Computed values

* Ge(100)(2×1) with two H atoms per dimer (one on each Ge), etch step (*Ge)2(*GeH)Ge(OCH3) + HF(g) → (*Ge)2GeF(OCH3) + *GeH2 (HF breaking the Ge-Ge dimer bond), 1.28 nm² cell: RPBE//r2SCAN+rVV10 (remark: not checked against measurements) adsorption energy before reaction (negative if bound) -0.29 eV, reaction energy (from the separated reactants to the product) -0.11 eV
* hydroxylated m-ZrO2(-111) with 2.3 terminal OH, 2.3 bridging OH and 2.3 H2O per nm², reaction O-H* + TiCl4 → O-TiCl3* + HCl (first ligand exchange), 1.33 nm² cell: RPBE//r2SCAN+rVV10 (remark: not checked against measurements; includes a rearrangement of the surface; other bonds change too) adsorption energy before reaction (negative if bound) 0.14 eV
* bare Ni(111), reaction NH3 → NH2* + H* (dissociative adsorption), 0.83 nm² cell: RPBE//r2SCAN+rVV10 (remark: not checked against measurements) adsorption energy before reaction (negative if bound) -0.45 eV, reaction energy (from the separated reactants to the product) -0.15 eV
* diamond(111) with one H on each top C atom, etch step (*C)3CH + HCl(g) → (*C)2CHCl + *CH (HCl breaking the C-C back bond), 0.88 nm² cell: HSE06-D3(BJ)//r2SCAN+rVV10 with a CCSD(T) cluster correction (remark: not checked against measurements) adsorption energy before reaction (negative if bound) -0.14 eV